First-principles data

Formula & Symmetry & System & Theory & Electronic DOS in a window of about ±0.2 eV centered on the Fermi energy [states/eV per atom] & Strain energy [meV per atom] & Average of the two in-plane principal stresses (tension taken as positive) [GPa] \\
\hline
NiIr$_5$ & P4/mmm, no. 123 & -1% (110) biaxial strain & PBEsol & 1.024 & 5.176 & -6.351 \\